Simulation summary

aqueous reaction between the OH⁻ anion and SiH3-H that breaks the Si–H bond, 3 extra explicit H2O, [etchant] = 1 M, associative pathway by PBE0-D3(BJ)/SMD//B3LYP-D4 (remark: this method missed its lab check) -> product-complex free energy at 25 °C, referenced to the free reactants -60.5 kJ mol⁻¹
aqueous hydrolysis of the Si-N bond of Si(NH2)3-NH2 (Si3N4 cluster model) assisted by ethylenediamine (EDA), 3 extra explicit H2O, [etchant] = 1 M, associative pathway by r2SCAN-D4/SMD//B3LYP-D4 (remark: this method missed its lab check) -> product-complex free energy at 25 °C, referenced to the free reactants -40.5 kJ mol⁻¹
wet-etch step in which H3PO4 in water breaks the Si-F bond of SiF3-F, 3 extra explicit H2O, [etchant] = 1 M, associative pathway by ωB97M-V/SMD//B3LYP-D4 (remark: this method missed its lab check) -> product-complex free energy at 25 °C, referenced to the free reactants 17.4 kJ mol⁻¹
the aqueous cleavage of the Si-Si bond of Si(OH)3-SiH3 (a cluster model of silicon) by OH⁻ with N(CH3)4⁺, 3 further explicit waters, etchant at 1 mol/L, its parts already together, associative path by r2SCAN-D4/SMD//B3LYP-D4 (remark: this method missed its lab check) -> product-complex free energy at 25 °C, referenced to the free reactants -122.9 kJ mol⁻¹